Computed values

* reconstructed amorphous InGaZnO4 with OH, plus 1.7 HCl per nm², recoil ejection of GaCl from the surface, recoil: 9.045 eV to whole GaCl, direction: outward normal, Ga-O bonds to surface: 3, depth of group's Ga below highest atom: 1.71 Å, cell: 1.16 nm², temperature: 0 K, one trajectory: r2SCAN molecular dynamics (remark: may be off, as the trajectory didn't conserve energy well; a learned potential made the glass) GaCl(OH)2 exit angle relative to the normal as it clears the surface 60 °, lateral center-of-mass kinetic energy of GaCl(OH)2 upon detachment from the surface 0.71 eV, rovibrational kinetic energy of GaCl(OH)2 as it clears the surface 0.65 eV, kinetic energy of the substrate when the GaCl(OH)2 group clears the surface 1.34 eV, largest slab-atom displacement at the moment the ejected GaCl(OH)2 comes clear 1.32 Å
* monoclinic HfO2(001) after amination, with bridging NH2 (3.8 per nm²) and bridging OH (3.8 per nm²), recoil ejection of Hf from the surface, surface-normal outward recoil, Er = 12.29 eV, Hf with 5 Hf-O / 1 Hf-N bonds to the surface, 2.15 Å below the topmost atom, lateral cell 1.06 nm², 0 K, one trajectory: r2SCAN molecular dynamics (remark: may be off, as the trajectory didn't conserve energy well) HfO(NH2)(OH) exit angle relative to the normal as it clears the surface 31 °, lateral center-of-mass kinetic energy of HfO(NH2)(OH) upon detachment from the surface 0.19 eV, rovibrational kinetic energy of HfO(NH2)(OH) as it clears the surface 0.59 eV, kinetic energy of the substrate when the HfO(NH2)(OH) group clears the surface 2.03 eV, largest slab-atom displacement at the moment the ejected HfO(NH2)(OH) comes clear 1.47 Å